When the reaction CH3O3S* → CH3O2S* + O* at a full inhibitor layer of methanesulfonic acid (bound by MeSO3H → CH3SO3* + ½ H2; 5.6 per nm²) on clean (100)-oriented TiN surface (cell footprint 1.78 nm²) is calculated with r2SCAN+rVV10 (remark: this method missed its lab check on layers' densities and losses; the products may lie far above their lowest places), the reaction energy (to the adsorbed products) is 1.74 eV.
When the reaction Hf(NMe2)4 → Hf(NMe2)3* + NMe2* (Hf(NMe2)4 = tetrakis(dimethylamido)hafnium) at a full inhibitor layer of aniline (bound by aniline → C6H6N* + H*; 1.7 per nm²), less one molecule per cell, on bare a-HfO2 (cell footprint 1.19 nm²) is calculated with HSE06-D3(BJ)//r2SCAN+rVV10 (remark: not checked against measurements; one patch of a glass that a learned potential made; other bonds change too; the reference layer relaxed to a lower form), the reaction energy (from the separated reactants to the adsorbed products) is -4.23 eV.
When the reaction HfCl4 → HfCl4* (between the inhibitors) at a full inhibitor layer of 3-hexyne (bound by hexyne + H* → C6H11*; 2.8 per nm²) on Cu2O(100) with 5.6 bridging OH per nm² (a model of copper's native oxide) (1.43 nm² cell) is calculated with HSE06-D3(BJ)//r2SCAN+rVV10 (remark: not checked against measurements), the reaction energy (from the separated reactants to the adsorbed products) is -1.80 eV.
We ran optB88-vdW//r2SCAN+rVV10 on the reaction MoCl5 → MoCl4* + Cl* at a full inhibitor layer of acetic acid (bound by AcOH + OH* → C2H3O2* + H2O; 3.4 per nm²), less one molecule per cell, on amorphous WO3 with 4.1 OH per nm² (a model of tungsten's native oxide) (1.46 nm² cell) (remark: not checked against measurements; one patch of a glass that a learned potential made) and found that its reaction energy (from the separated reactants to the adsorbed products) is -1.37 eV.
We ran r2SCAN+rVV10 on the reaction Ru(cymene)(chd·H)* + H2 → RuH(cymene)(chd·H)* + H* (with that H on an atom that held the fragment) on amorphous Si3N4 with 4.3 NH2 and 4.3 NH per nm², carrying the product of N-H* + Ru(cymene)(chd) → N-Ru(cymene)(chd·H)* (cell footprint 1.16 nm²) (remark: not checked against measurements; its edge-sharing tetrahedra may be unusually reactive; one patch of a glass that a learned potential made; the reference surface relaxed to a lower form; the slab has a lower form; the surface rearranged as it relaxed) and found that its reaction energy (from the separated reactants to the adsorbed products) is 0.13 eV.
We ran r2SCAN+rVV10 on the reaction HfCl4 → HfCl3* + Cl* at a full inhibitor layer of aniline (bound by aniline → C6H6N* + ½ H2; 4.0 per nm²) on Ru(0001) with a (2×2) overlayer of 0.25 ML O in hcp hollow sites (cell footprint 1.76 nm²) (remark: not checked against measurements; includes a rearrangement of the surface; other bonds change too; the inhibitors move aside, over an unknown barrier) and found that its reaction energy (from the separated reactants to the adsorbed products) is -0.78 eV.
We ran ωB97M-V//r2SCAN+rVV10 on the reaction C5H7O2* + H2O → Hacac + OH* at a full inhibitor layer of acetylacetone (enol) (bound by Hacac + OH* → C5H7O2* + H2O; 3.6 per nm²) on amorphous Al2O3 with 7.2×10¹⁴ OH/cm² (cell footprint 1.11 nm²) (remark: r2SCAN+rVV10 missed its lab check on layers' densities and losses; one patch of a glass that a learned potential made; the slab has a lower form) and found that its reaction energy (from the separated reactants to the separated products) is 0.52 eV.
We ran rev-vdW-DF2//r2SCAN+rVV10 on the reaction C4H12NSi* → CH3* + C3H9NSi* at a full inhibitor layer of (dimethylamino)trimethylsilane (bound by SiMe3(NMe2) → SiC4H12N* + CH3*; 1.1 per nm²) on bare W-terminated (0001) surface of WC (cell footprint 0.88 nm²) (remark: r2SCAN+rVV10 missed its lab check on layers' densities and losses; the products may lie far above their lowest places) and found that its reaction energy (to the adsorbed products) is -0.11 eV.
We ran rev-vdW-DF2//r2SCAN+rVV10 on the reaction Ru(EtCp)(dmpd) → C14H19Ru* + H* (by C-H scission; Ru(EtCp)(dmpd) = (2,4-dimethylpentadienyl)(ethylcyclopentadienyl)ruthenium) at a full inhibitor layer of butanethiol (bound by BuSH → C4H9S* + ½ H2; 6.1 per nm²), less one molecule per cell, on Cu (111), bare (cell footprint 1.48 nm²) (remark: not checked against measurements; a product has no bond to the surface, and might desorb) and found that its reaction energy (from the separated reactants to the adsorbed products) is 0.85 eV.
When the reaction Ru(tmm)(CO)3 → Ru(tmm)(CO)2* + CO (Ru(tmm)(CO)3 = tricarbonyl(trimethylenemethane)ruthenium) at a full inhibitor layer of aniline (bound by aniline + OH* → C6H6N* + H2O; 2.7 per nm²) on amorphous MoO3 with 4.1 OH/nm² (model of the native oxide on Mo) (cell footprint 1.46 nm²) is calculated with HSE06-D3(BJ)//r2SCAN+rVV10 (remark: not checked against measurements; one patch of a glass that a learned potential made), the reaction energy (from the separated reactants to the adsorbed products) is 0.54 eV.
When the reaction Ru(dmbd)(CO)3 → Ru(dmbd)(CO)2* + CO (Ru(dmbd)(CO)3 = tricarbonyl(2,3-dimethylbutadiene)ruthenium) on fully H-covered 4H-SiC(0001) with one adatom on each top Si site (cell footprint 0.98 nm²) is calculated with HSE06-D3(BJ)//r2SCAN+rVV10 (remark: not checked against measurements; on the hexagonally stacked one of this polytype's two terraces), the reaction energy (from the separated reactants to the adsorbed products) is 0.81 eV, the reaction energy (from the separated reactants to the separated products) is 0.96 eV and the desorption energy of the gaseous product is 0.15 eV.
When the reaction MoCl5 → MoCl4* + Cl* on (0001) facet of hexagonal La2O3 bearing 10.0 hydroxyl (OH) groups per square nanometer (cell footprint 1.20 nm²) is calculated with r2SCAN+rVV10 (remark: not checked against measurements; other bonds change too; the slab has a lower form; the surface has many forms, and lower ones may exist), the reaction energy (from the separated reactants to the adsorbed products) is -4.45 eV.
When the reaction MoCl5 → MoCl4* + Cl* at a full inhibitor layer of butanethiol (bound by BuSH → C4H9S* + ½ H2; 5.0 per nm²), less one molecule per cell, on Mo(110), with half a layer of O in threefold hollows (2×1) (1.82 nm² cell) is calculated with optB88-vdW//r2SCAN+rVV10 (remark: not checked against measurements; a product has no bond to the surface, and might desorb; the reference layer relaxed to a lower form), the reaction energy (from the separated reactants to the adsorbed products) is -1.49 eV.
When the reaction Si-H* + Ru(tmm)(CO)3 → Si-Ru(CO)3(tmm·H)* (Ru(tmm)(CO)3 = tricarbonyl(trimethylenemethane)ruthenium) on Si(100)-(2×1), with one NH2 and one H on each dimer, and every NH2 on the same side of the row (1.18 nm² cell) is calculated with ωB97M-V//r2SCAN+rVV10 (remark: not checked against measurements), the reaction energy (from the separated reactants to the adsorbed products) is -0.59 eV.
When the reaction Mo(CO)6 → Mo(CO)5* + CO* on W(110), with half a layer of O in threefold hollows (2×1) (1.13 nm² cell) is calculated with optB88-vdW//r2SCAN+rVV10 (remark: not checked against measurements), the reaction energy (from the separated reactants to the adsorbed products, with the surface annealed) is -1.04 eV.
We ran RPBE//r2SCAN+rVV10 on the reaction MoO2Cl2 → MoO2Cl* + Cl* on Rh (111), bare (cell footprint 0.99 nm²) (remark: not checked against measurements; its electronic state is in doubt; r2SCAN+rVV10's magnetism here may be an artefact) and found that its reaction energy (from the separated reactants to the adsorbed products, with the surface annealed) is -0.95 eV.
When the reaction Ru(EtCp)* + H2 → RuH(EtCp)* + H* (with that H on an atom that held the fragment) on amorphous SiO2 with adsorbed O-Ru(EtCp)* (OH density 4.1 per nm²) from the reaction of Ru(EtCp)(NC4H4) with O-H* that releases pyrrole (C4H4NH) (cell footprint 1.45 nm²) is calculated with optB88-vdW//r2SCAN+rVV10 (remark: not checked against measurements; one patch of a glass that a learned potential made; the precursor's own reaction is doubtful; the slab has a lower form), the reaction energy (from the separated reactants to the adsorbed products) is 0.55 eV.
When the reaction O-[C3H9Si]* + HfCl4 → O-HfCl3* + [C3H9Si]Cl at a full inhibitor layer of (dimethylamino)trimethylsilane (bound by SiMe3(NMe2) + H* → SiC3H9* + C2H7N; 2.8 per nm²), less one molecule per cell, on ZnO(0001) (wurtzite, hydroxylated, bridging OH 5.6/nm²) (cell footprint 1.44 nm²) is calculated with ωB97M-V//r2SCAN+rVV10 (remark: not checked against measurements; other bonds change too; the polar slab has an unscreened field), the reaction energy (from the separated reactants to the adsorbed products) is -1.71 eV and the reaction energy (from the separated reactants to the separated products) is -1.52 eV.
When the reaction MoCl5 → MoCl4* + Cl* at a full inhibitor layer of 3-hexyne (bound by hexyne + H* → C6H11*; 2.8 per nm²), less one molecule per cell, on native oxide of Co metal (wurtzite CoO(0001) model, 5.7 bridging OH groups per nm²) (cell footprint 1.40 nm²) is calculated with r2SCAN+rVV10 (remark: not checked against measurements; a surface atom is drawn up, over an unknown barrier), the reaction energy (from the separated reactants to the adsorbed products) is -3.23 eV.
We ran r2SCAN+rVV10 on the reaction Mo(CO)6 → Mo(CO)5* + CO* on clean CoSi2(111) terminated by a Si-Co-Si trilayer (cell footprint 1.10 nm²) (remark: not checked against measurements; other bonds change too) and found that its reaction energy (from the separated reactants to the adsorbed products, with the surface annealed) is -1.89 eV.
We ran r2SCAN+rVV10 on the reaction MoCl5 → MoCl4* + Cl* at a full inhibitor layer of ethanol (bound by EtOH → C2H5O* + H*; 5.1 per nm²) on bare C54-TiSi2(001) (1.57 nm² cell) (remark: not checked against measurements; the inhibitors move aside, over an unknown barrier; the slab has a lower form) and found that its reaction energy (from the separated reactants to the adsorbed products) is -2.24 eV.
We ran r2SCAN+rVV10 on the reaction Ru(tmm)(CO)3 → C7H5O3Ru* + H* (by C-H scission; Ru(tmm)(CO)3 = tricarbonyl(trimethylenemethane)ruthenium) on Co(0001)-(1×1)-H with H in fcc sites (cell footprint 0.84 nm²) (remark: not checked against measurements) and found that its reaction energy (from the separated reactants to the adsorbed products) is 1.65 eV.
We ran RPBE//r2SCAN+rVV10 on the reaction HfCp2Cl2 → Hf(C5H5)2Cl* + Cl* (HfCp2Cl2 = dichlorobis(cyclopentadienyl)hafnium) on bare cubic TaN(100), distorted (cell footprint 1.54 nm²) (remark: not checked against measurements; a structure isn't fully relaxed; its electronic state is in doubt; the ideal slab's distortion is peculiar to this cell) and found that its reaction energy (from the separated reactants to the adsorbed products) is -0.19 eV.
When the reaction O-H* + RuO4 → O-RuO3(OH)* on (3 OH + 1 H2O) per 4 top Ga atoms on GaN(0001) (cell footprint 1.05 nm²) is calculated with rev-vdW-DF2//r2SCAN+rVV10 (remark: not checked against measurements; other bonds change too; the polar slab has an unscreened field; the slab has a lower form), the reaction energy (from the separated reactants to the adsorbed products, with the surface annealed) is 0.44 eV.